DFT results

HSE06 gives the (010) surface of CaLaCuSe2S [Cmcm] (ending in Ca over 2 Se, from the bulk band edges) an EA of 2.53 eV. HSE06 gives the (001) surface of Sr2Cu2S3 [C2/m] (S-terminated, with Cu beneath, from the bulk band edges) an ionisation energy of 4.68 eV. HSE06 predicts that Ni(IO3)2·2H2O [Pbca] has a calculated monolayer band gap of 4.76 eV. HSE06 gives the complex formed by a scandium dopant on a hafnium site and an yttrium dopant on a hafnium site (ScHf–YHf) in o-HfO2 [Pca2_1] (remark: the host may rearrange around Sc_Hf–Y_Hf(0)) a pair binding energy for Sc_Hf^× + Y_Hf^× → (Sc_Hf–Y_Hf)^× (> 0 is attractive) of 0.60 eV. r²SCAN+rVV10 gives PdV2Se2S4 [C2/m] a geometric thickness of one layer (without vdW radii) of 3.40 angstrom, an interlayer spacing in the crystal of 5.90 angstrom and a shortest interlayer contact distance d_min of 3.46 angstrom. r²SCAN with HSE06 band edges predicts that a chromium dopant on a scandium site (CrSc) in wolframite-type ScNbO4 has a luminescence band width at 300 K for capture of an electron by the defect with charge +1 of 0.68 eV. HSE06 predicts that a disordered solid solution of ZnGe0.25Si0.75As2 [I-42d] has a bandgap to the lowest conduction state at the zone-edge wave vector (0.5, 0.5, 0) of 1.78 eV and an energy gap Eg from the VBM to the CB valley at k ≈ (0.07, 0, 1) of 1.79 eV. HSE06 predicts that the complex formed by indium on a lattice site and tin on a lattice site (InGe–SnGe) in Ge has a pair binding energy for In_Ge′ + Sn_Ge^× → (In_Ge–Sn_Ge)′ (> 0 is attractive) of -0.16 eV. r²SCAN gives a neutral Al vacancy in Al4B6O15 [R3] (site 9b at 0.02 0.77 0.06, Al-rich) an E_form of 13.47 eV. r²SCAN gives the (0001) surface of ZrNiAl [P-62m] (Zr3Ni-terminated, with Ni2Al3 beneath) a WF of 3.50 eV. r²SCAN gives the (011) surface of Ca2Pt2ZnAl [Ibam] (Pt-terminated, with Ca beneath) an E_surf of 0.99 J m-2. r²SCAN predicts that the (001) surface of Cu3AsSe2S2 [C2] (ending in half a plane of Cu over Se) has a WF of 4.82 eV.